First-principles data

Compound; Case; Functional; Remark; Log10 of the uptake rate on bare Si over that on Al2O3 (400 °C); Log10 of the uptake rate on bare Si over that on Al2O3 (500 °C); Log10 of the uptake rate on bare Si over that on Al2O3 (600 °C)
bare Si(100), with buckled dimers (p(2×2)) versus amorphous Al2O3 with 7.2 OH per nm²; initial uptake of SiHCl3 with no inhibitor, precursor at 10 Pa; transition-state theory on rev-vdW-DF2//r2SCAN+rVV10 (no better than guessing on published processes); "this method missed its lab check on sticking probabilities; first steps on ideal surfaces, not a film's selectivity; one patch of a glass that a learned potential made; the slab has a lower form; this approach missed its lab check on selectivity"; -2.4; -2.1; -2.4